Calculated properties

Crystal  Case  Theory  Remark  Result
α-cristobalite SiO2(101) with 4.9 single silanols per nm²  reaction O-H* + SiH3(NSi2H6) → O-SiH3* + disilazane (first ligand exchange), 1.63 nm² cell  rev-vdW-DF2//r2SCAN+rVV10  not checked against measurements  adsorption energy before reaction (negative if bound) -0.49 eV; reaction energy (from the separated reactants to the separated products) -0.45 eV; reaction energy (from the separated reactants to the adsorbed products, before desorption) -0.82 eV; desorption energy of the gaseous product 0.37 eV
Si(111) with every top Si atom bearing a single H  etch step (*Si)3SiH + HBr(g) → (*Si)2SiHBr + *SiH (HBr breaking the Si-Si back bond), surface area of 1.15 nm² per cell  ωB97M-V//r2SCAN+rVV10  not checked against measurements  adsorption energy before reaction (negative if bound) -0.13 eV; reaction energy (from the separated reactants to the product) -0.12 eV